Computed values

crystal & symmetry & system & theory & lattice constant a [Å] & lattice constant c [Å] & density [g/cm³] & mean distance to the nearest neighbour [Å] & shortest distance from O to its first shell of neighbours [Å] & longest distance from O to its first shell of neighbours [Å] \\
\hline
PbZn7O8 & P3m1 & +4.5% biaxial strain in the (0001) plane & r2SCAN & 6.917 & 5.160 & 6.158 & 2.020 & 1.977 & 2.084 \\